Simulation summary

triclinic C$_{6}$Al$_{2}$Cl$_{10}$N$_{2}$S$_{4}$ (P$\bar{1}$), at 0.5 gigapascals
functional: rVV10
remark: doubtful
electron band mass: 1.72 m0

tetragonal barium orthogermanate (I4/mmm)
functional: LAK
median optical transition energy E$_{med}$: 9.621 eV